* BaPd2Si [P63/mmc]: DFT-r2SCAN calculated band gap 0.00 eV
* Sr2CN2Cl2 [P-3m1]: DFT-PBEsol (remark: doubtful) hole mass (harmonic mean over directions) 2.713 m_e
* Cu3Ag3In2 [R-3m], (10-10) in-plane biaxial strain of -3%: DFT-PBEsol calculated band gap 0.00 eV
* GeBiSbTe4 [Cm], -3.6% biaxial strain in the (100) plane: DFT-HSE06 calculated smallest direct gap 0.166 eV; vs observed: unstrained GeBiSbTe4 (trigonal, R-3m): band gap 0.2 eV